Calculations on ordered Ga0.75Al0.25P [P-4m2, No. 115] with HSE06@PBE yield a theoretical smallest direct gap of 2.280 eV.